1. anatase (TiO2), P = 6 GPa: LDA (remark: doubtful: it includes the strain energy of another functional's geometry) enthalpy relative to the fluorite phase -134.9 meV per atom